DFT results

Q: What does r²SCAN give for tetragonal TaIr5Al4 (P4/mmm, no. 123)?
A: The interband ε2 (3 eV) is 14 and the interband ε2 (5 eV) is 11.

Q: What does r²SCAN give for hexagonal Ti4GaC2Se (P-6m2, no. 187)?
A: The interband ε2 (0.5 eV) is 50, the interband ε2 (0.75 eV) is 47, the interband ε2 (1 eV) is 33, the interband ε2 (1.25 eV) is 29, the interband ε2 (1.5 eV) is 20 and the interband ε2 (2 eV) is 18.

Task: estimate the r²SCAN result for Ca3NiSn4 (Pmmn).
Answer: interband ε2 (0.5 eV) 63, interband ε2 (0.75 eV) 42, interband ε2 (1 eV) 29, interband ε2 (1.25 eV) 24, interband ε2 (1.5 eV) 20 and interband ε2 (2 eV) 15

Q: What does r²SCAN give for monoclinic RhPd2Ga8 (C2/m, no. 12)?
A: The interband ε2 (3 eV) is 16 and the interband ε2 (5 eV) is 8.5.

Q: What does r²SCAN give for monoclinic Ni2Ru2Ir (P2_1/m, no. 11)?
A: The interband ε2 (0.5 eV) is 174, the interband ε2 (0.75 eV) is 111, the interband ε2 (1 eV) is 85, the interband ε2 (1.25 eV) is 68, the interband ε2 (1.5 eV) is 58 and the interband ε2 (2 eV) is 43.

Task: estimate the r²SCAN result for tetragonal ScHfZr (I4mm, no. 107).
Answer: interband ε2 (0.5 eV) 82, interband ε2 (0.75 eV) 56, interband ε2 (1 eV) 36, interband ε2 (1.25 eV) 23, interband ε2 (1.5 eV) 18 and interband ε2 (2 eV) 15

Q: What does r²SCAN give for Rh2ZnGa (P4/mmm)?
A: The interband ε2 (0.5 eV) is 13, the interband ε2 (0.75 eV) is 13, the interband ε2 (1 eV) is 14, the interband ε2 (1.25 eV) is 14, the interband ε2 (1.5 eV) is 15 and the interband ε2 (2 eV) is 15.

Task: estimate the r²SCAN result for rhombohedral LaSc2Cu2Ga2 (R-3m, no. 166).
Answer: interband ε2 (0.5 eV) 21, interband ε2 (0.75 eV) 29, interband ε2 (1 eV) 26, interband ε2 (1.25 eV) 33, interband ε2 (1.5 eV) 26 and interband ε2 (2 eV) 19

Task: estimate the r²SCAN result for tetragonal Ru2ZrIn (P4/mmm, no. 123).
Answer: interband ε2 (3 eV) 23 and interband ε2 (5 eV) 10

Q: What does r²SCAN give for monoclinic La2PdPtCu (P2_1/m, no. 11)?
A: The interband ε2 (3 eV) is 13 and the interband ε2 (5 eV) is 8.0.

Task: estimate the r²SCAN result for monoclinic Th4Ge3N2 (C2/m, no. 12).
Answer: interband ε2 (3 eV) 14 and interband ε2 (5 eV) 7.6

Task: estimate the r2SCAN+U result for monoclinic YbCu2Mo3O12 (P2_1/m, no. 11).
Answer: interband ε2 (0.5 eV) 2.1, interband ε2 (0.75 eV) 0.07, interband ε2 (1 eV) 0.12, interband ε2 (1.25 eV) 0.15, interband ε2 (1.5 eV) 0.02 and interband ε2 (2 eV) 1.6